We ran DFT (r2SCAN) on Re on Ga's site in InGaZnO4 (space group P2/m) (Ga and Zn ordered in rows, charge +4, atom: Zn with 4 O at 1.90 to 2.13 Å, 3.4 Å from the defect) and found that its Bader charge of Zn (ground state) is 1.32 e and its change in the Bader charge of Zn (from the perfect crystal) is -0.01 e.
When a C atom (bonded to H, 2 C and Hf; one of 5 alike) of intact adsorbed HfCp(NMe2)3 on dehydrated a-SiO₂ (strained, exposed Si sites, 1.4 free OH nm⁻²) (coverage 0.69 per nm²) is calculated with r²SCAN ΔSCF on r²SCAN+rVV10 geometries (remark: not checked against measurements; one small patch, and a learned potential made the glass; the surface is metastable, as it has a lower form; partly dissociated, with a bond stretched by over 18%), the core-level C 1s binding-energy shift (relative to C bonded to H, 2 C and Hf in gaseous HfCp(NMe2)3) is 1.04 eV, the initial-state part of the C 1s shift (relative to C bonded to H, 2 C and Hf in gaseous HfCp(NMe2)3) is 1.62 eV and the final-state (screening) part of the C 1s shift (relative to C bonded to H, 2 C and Hf in gaseous HfCp(NMe2)3) is -0.58 eV.